HSE03 gives Ti<sub>4</sub>Ta<sub>4</sub>SiGe<sub>3</sub> (#38) (-2.4% (100) biaxial strain) a density of states within about 0.4 eV of the Fermi level of 0.454 states/eV per atom, an energy relative to the unstrained cell of 25.48 meV/atom and a mean in-plane stress, positive in tension of -10.56 GPa.
r2SCAN predicts that titanium(II) telluride (#62) has a density of states within about 0.4 eV of the Fermi level of 0.688 states/eV per atom.
r2SCAN+rVV10+SOC gives Nb<sub>3</sub>Mo<sub>2</sub> (#69) a density of states within about 0.4 eV of the Fermi level of 0.820 states/eV per atom.
r2SCAN predicts that Ca<sub>3</sub>Mg<sub>3</sub>La<sub>4</sub> (#10) (remark: doubtful: the cells may differ in a second way, such as a distortion that only some of them made, so their differences needn't come from the stated change) has a density of states within about 0.4 eV of the Fermi level of 1.120 states/eV per atom and a highest zone-centre vibration of the computed cell of 204.7 cm⁻¹.
rVV10 predicts that HfTa<sub>2</sub>Pt<sub>2</sub>S<sub>10</sub> (#12) has a density of states within about 0.4 eV of the Fermi level of 0.322 states/eV per atom, a shear modulus (Hill average) of 26.54 GPa, a Young's modulus (Hill average) of 66.55 GPa and a Poisson's ratio (Hill average) of 0.254.
WC gives La2ScRhZn2 (I4/mmm) a density of states within about 0.4 eV of the Fermi level of 0.890 states/eV per atom.
BLYP gives D022 niobium trialuminide (#139) a density of states within about 0.4 eV of the Fermi level of 0.176 states/eV per atom.
optB88-vdW predicts that TiRu (#123) has a density of states within about 0.4 eV of the Fermi level of 0.331 states/eV per atom.
optB88-vdW predicts that HfTi<sub>4</sub>S<sub>4</sub>Se<sub>6</sub> (#156) (uniaxially strained by -3.6% along [1-100]) has a density of states within about 0.4 eV of the Fermi level of 0.324 states/eV per atom.
HSE06 predicts that La<sub>2</sub>ZnHg<sub>5</sub>Si<sub>2</sub> (#38) has a density of states within about 0.4 eV of the Fermi level of 0.240 states/eV per atom and an energy of mixing from LaZn3Si and LaHg3Si in the I4mm structure of -8.793 meV/atom.
optB88-vdW predicts that HfTi<sub>2</sub>Au<sub>9</sub> (#164) has a density of states within about 0.4 eV of the Fermi level of 1.117 states/eV per atom, a spin polarisation near the Fermi level of 33.09 % and a largest spin moment on one atom of 1.345 μB.
rVV10 gives WZr<sub>3</sub>Se<sub>4</sub>Te<sub>4</sub> (#156) (lattice fixed to that of WMo<sub>3</sub>Se<sub>4</sub>Te<sub>4</sub>) a density of states within about 0.4 eV of the Fermi level of 0.677 states/eV per atom.
r2SCAN gives BaNi<sub>4</sub>O<sub>8</sub> (#166) a density of states within about 0.4 eV of the Fermi level of 0.390 states/eV per atom, a spin polarisation near the Fermi level of 13.74 % and a largest spin moment on one atom of 1.649 μB.
LDA gives Ag<sub>3</sub>PoF (#221) a density of states within about 0.4 eV of the Fermi level of 0.211 states/eV per atom.
GAM predicts that CuAgB<sub>2</sub>Se<sub>4</sub> (#2) has a density of states within about 0.4 eV of the Fermi level of 0.235 states/eV per atom.
r2SCAN+rVV10 predicts that Sn<sub>4</sub>Se<sub>3</sub>S<sub>3</sub> (#10) has a density of states within about 0.4 eV of the Fermi level of 0.361 states/eV per atom, a highest zone-centre vibration of the computed cell of 267.5 cm⁻¹ and an energy of mixing from Sn2Se3 and Sn2S3 in the R-3m structure of 7.608 meV/atom.